{"compound": "Mg2H2GeO5", "space_group": "Imm2", "method": "MACE-MPA-0 (machine-learned potential)", "remark": "without LO-TO splitting", "highest Γ-point phonon frequency [cm^-1]": 3626}
{"compound": "CoNi3Ge2Si2", "space_group": "Pm", "system": "+1.5% uniaxial strain along [001]", "method": "r²SCAN+rVV10", "near-Fermi-level density of states (DOS, window half-width ≈ 0.2 eV) [states/eV per atom]": 0.285}